First-principles data

CoSi (P213), Ta on Si's site | LAK + defect scattering theory (remark: not checked against measurements; only the initial slope, as a whole at.% may add far less; may not be converged with the cell's size) | dρ_0/dc (c → 0) 88.6 μΩ cm per at.%
W (Im-3m), Ti on W's site | RPBE + defect scattering theory (remark: spin-orbit coupling would change it) | dρ_0/dc (c → 0) 1.15 μΩ cm per at.%
Al2Ti (Cmmm, no. 65), Ti-on-Al antisite (TiAl), the 2d Al site, with the a axis shorter than b | RPBE + defect scattering theory (remark: not checked against measurements; it's magnetic in only some functionals) | isotropic average of the dilute-limit defect resistivity per at.% 26.5 μΩ cm per at.%
WSi2 (I4/mmm, no. 139), missing W atom (VW) | r²SCAN + defect scattering theory (remark: not checked against measurements; only the initial slope, as a whole at.% may add far less) | isotropic average of the dilute-limit defect resistivity per at.% 68.8 μΩ cm per at.% | a-axis residual resistivity per atomic percent in the dilute limit 86.7 μΩ cm per at.% | c-axis residual resistivity per atomic percent in the dilute limit 33.1 μΩ cm per at.%
NiSi (Pnma, no. 62), Zn atom occupying a Ni lattice site (ZnNi) | r²SCAN + defect scattering theory (remark: not checked against measurements) | isotropic average of the dilute-limit defect resistivity per at.% 6.15 μΩ cm per at.% | a-axis residual resistivity per atomic percent in the dilute limit 4.55 μΩ cm per at.% | b-axis residual resistivity per atomic percent in the dilute limit 6.11 μΩ cm per at.% | c-axis residual resistivity per atomic percent in the dilute limit 7.78 μΩ cm per at.%
Al3Ir (P6_3/mmc, no. 194), missing Al atom (VAl), the 4f Al site | PBEsol + defect scattering theory (remark: not checked against measurements; the lattice has imaginary phonons in one or more functionals; may not be converged with the cell's size; a host atom left its site as it relaxed) | isotropic average of the dilute-limit defect resistivity per at.% 44.1 μΩ cm per at.%
Cu (Fm-3m), interstitial H | LAK + defect scattering theory | dρ_0/dc (c → 0) 1.55 μΩ cm per at.%
Al3Zr (I4/mmm), Cl on Al's site, the 4e Al site, D023 structure | RPBE + defect scattering theory (remark: not checked against measurements) | isotropic average of the dilute-limit defect resistivity per at.% 24.7 μΩ cm per at.%